DFT results

At the r2SCAN+rVV10 level, HgPd3 [I4/mmm] shows a magnetization M of 0.0 Bohr magnetons per atom.
According to r²SCAN, KLiCuF5 [Amm2] has a magnetization M of 0.0 Bohr magnetons per atom.
According to r²SCAN, ZnTc2Hf3 [P-3m1] has a magnetization M of 0.0 Bohr magnetons per atom.
According to r²SCAN, KCa4B3O9 [Ama2] has a magnetization M of 0.0 Bohr magnetons per atom.
At the r²SCAN level, BeIrB [Pmn21] shows a magnetization M of 0.0 Bohr magnetons per atom.
According to r2SCAN+rVV10, In2La2Br [P63/mmc] has a magnetization M of 0.0 Bohr magnetons per atom.
According to r²SCAN, Cd7Sc [Cmcm] has a magnetization M of 0.0 Bohr magnetons per atom.
According to r2SCAN+rVV10, LiBF4 [I41/a] has a magnetization M of 0.0 Bohr magnetons per atom.
At the r²SCAN level, CuZn2Ga [Pnma] shows a magnetization M of 0.0 Bohr magnetons per atom.
According to r²SCAN, fcc TbH3 (remark: 4f moments left out) has a magnetization M of 0.0 Bohr magnetons per atom.
According to r²SCAN, BiAuCa [P63/mmc] has a magnetization M of 0.0 Bohr magnetons per atom.
At the r²SCAN level, AlMo3Hf3As2 [P-62m] (remark: the magnetic order is undecided) shows a magnetization M of 0.0 Bohr magnetons per atom.